InPb2AsO6 in P4/mmm, tetragonal
functional: MACE-MPA-0 (machine-learned potential)
volume per atom: 13.6 Å3/atom